InAl3P3Bi (space group P3m1) by HSE06 => B_0 70 GPa
MgPdTe (space group F-43m) by PET-OMat-S (machine-learned potential) => B_0 73 GPa
MgScInZn (space group Pmmm) by HSE12s => B_0 62 GPa
Mn3Ir (space group Pm-3n) by PBEsol (remark: not the ground state) => B_0 272 GPa
HfAu5Al (space group P4/mmm) by SevenNet-0 (machine-learned potential) (remark: doubtful: it relaxed to a cell whose proportions differ from the given one's by over 8%) => B_0 114 GPa
ScC3O6H3 (space group R3m) by MACE-MPA-0 (machine-learned potential) => B_0 63 GPa
Cd6S5Se (space group P-3m1) by MACE-MPA-0 (machine-learned potential) => B_0 68 GPa
Ca4P2O (space group I4/mmm) by r2SCAN => B_0 67 GPa
CaVO2H (space group P4/mmm) by SevenNet-l3i5 (machine-learned potential) (remark: not the ground state; doubtful: it relaxed to a cell whose proportions differ from the given one's by over 8%) => B_0 157 GPa
MgTiAuPd (space group F-43m) by PET-MAD-S 1.6 (machine-learned potential) => B_0 103 GPa
YTiCu (space group P4/nmm) by MACE-MPA-0 (machine-learned potential) => B_0 65 GPa
HfNi2Cu (space group I-4m2) by PBEsol => B_0 185 GPa
ordered Al0.25Ga0.75P0.5As0.25Sb0.25 (space group Pmm2) by PBEsol => B_0 72 GPa
Cs2SeI4 (space group I4/mmm) by HISS => B_0 7 GPa
KB3S5 (space group P1) by PBEsol => B_0 23 GPa
Sr2CdBiSb (space group Cmc21) by PET-OMat-S (machine-learned potential) => B_0 27 GPa
BeCa2O3 (space group Imm2) by PBEsol => B_0 103 GPa
MgCd2Te3 (space group P-3m1) by PBEsol => B_0 54 GPa
Sc3ZnAl3Si2 (space group P-62m) by PET-OMat-S (machine-learned potential) => B_0 92 GPa
Ba3TiS4O (space group R3m) by MACE-MPA-0 (machine-learned potential) => B_0 45 GPa
Zr2AuGa (space group Cmmm) by PET-OMat-S (machine-learned potential) => B_0 114 GPa
Ga4Al3P3Sb4 (space group R3m) by PBEsol => B_0 62 GPa
RuCu (space group P4/mmm) by PET-OMAD-S (machine-learned potential) => B_0 225 GPa
ZrNbAlC (space group P63mc) by PBEsol => B_0 160 GPa